With hybrid DFT (HSE06), we obtain for cubic Rh$_{4}$Sn$_{3}$Pb$_{5}$ (P-43m) (remark: doubtful) an enthalpy of mixing ΔH$_{mix}$ from the Fm-3m end members RhSn$_{2}$ and RhPb$_{2}$ of 21.21 meV per atom.